First-principles data

Q: What does DFT-HSE06 give for AgCa2FeO6 in R-3 (remark: doubtful: it includes the strain energy of another functional's geometry)?
A: The ΔE_f is -1.43 eV atom⁻¹.

Task: estimate the DFT-r2SCAN result for AtH2LiNa2 in I4/mmm.
Answer: static relative permittivity 13.1

Task: estimate the RPA@r²SCAN result for lithium hexafluorobismuthate (LiBiF6) in P312 (remark: doubtful: it includes the strain energy of another functional's geometry).
Answer: ΔE_f -2.20 eV atom⁻¹

Q: What does DFT-PBEsol give for HfTi2Re in Immm?
A: The density of electronic states g(E) within roughly 0.2 eV on either side of the Fermi level is 1.073 states/eV per atom, the mean carrier speed at the Fermi energy is 2.911 10⁵ m/s, the Voigt–Reuss–Hill shear modulus is 75.72 GPa, the E_Hill is 194.4 GPa, the ν_VRH is 0.283 and the polycrystalline P-wave velocity is 4.725 km/s.